{"compound": "fluorine substituting for oxygen in amorphous gallium zinc oxide with Ga:Zn = 1:2", "system": "O site, host d(O–Zn) = 1.95, 1.97, 2.00, 2.02 Å, E_F = E_CBM, μ = ½E(F2) and ½E(O2)", "method": "r2SCAN", "remark": "a learned potential made the glass; not checked against measurements; one site in one model; in a larger cell the conduction band may take its electrons; includes a lasting rearrangement of the glass", "formation energy (charge -1) [eV]": 0.91}
{"compound": "SiI2CH3 on Si-terminated Mo3Si(110)", "method": "rev-vdW-DF2", "remark": "this method missed its lab check", "formation energy (against CH4(g), SiH4(g), HI(g) and H2(g)) [eV]": -3.25}
{"compound": "cyclo[CH2CH2CHCHCH] adsorbed on Si-terminated PtSi(011) (axes b < a < c)", "method": "optB88-vdW//rev-vdW-DF2", "remark": "the same calculation in rev-vdW-DF2 missed its lab check", "formation energy (against CH4(g) and H2(g)) [eV]": 3.59}
{"compound": "H_i close to the Si(001)–HfO2 boundary", "system": "0.3 Å into the Si from interface 1, the upper (001) face of Si against HfO2, bonded to 1 O at charge +1, bonded to 2 Hf at charge -1, Fermi level at the VBM of Si, against H2 molecules", "method": "HISS", "remark": "one site in one model; a lower state of another sort isn't counted; not checked against measurements", "formation energy (charge 0) [eV]": 2.02}